MgAgAl [Cmcm], (101) surface | r²SCAN | surface energy: 0.97 J/m2
FeZn3 [P63/mmc], (11-20) surface | r²SCAN | surface energy: 1.30 J/m2
AlLi₂Tl [#216] | r2SCAN, from the optical spectrum | plasma energy of the free electrons: 2.97 eV
palmierite-type Ba₃Nb₂O₈ [#166] | r²SCAN | calculated band gap: 5.27 eV
Co₂MnNb₂NiSb₃ [#44] | r²SCAN | formation energy: -0.32 eV/atom
BaPbSr₂Te₄ [#25] | r2SCAN+rVV10 | calculated least direct gap: 2.11 eV
Fe₂Ga₂LiO₈Rh [#96] | r2SCAN+U | density: 5.64 g/cm³ | energy above competing phases: 19 meV/atom
LuNbO₈Zr₂ [#5] | r²SCAN | formation energy: -3.56 eV/atom